Calculated properties

At the scalar-relativistic r2SCAN level, an isolated neutral Xe–Ta atom pair (lowest-lying state found, unrestricted orbitals) shows a number of unpaired electrons (n_α − n_β) at r = 1 Å of 1, a number of unpaired electrons (n_α − n_β) at r = 1.1 Å of 1, a number of unpaired electrons (n_α − n_β) at r = 1.2 Å of 1, a number of unpaired electrons (n_α − n_β) at r = 1.3 Å of 1, a number of unpaired electrons (n_α − n_β) at r = 1.4 Å of 1 and a number of unpaired electrons (n_α − n_β) at r = 1.5 Å of 3.
At the scalar-relativistic ωB97M-V level, an isolated pair of neutral La and Ir atoms (lowest electronic state found, spin-unrestricted) (remark: unlike r2SCAN's) shows a number of unpaired electrons (n_α − n_β) at r = 0.6 Å of 2.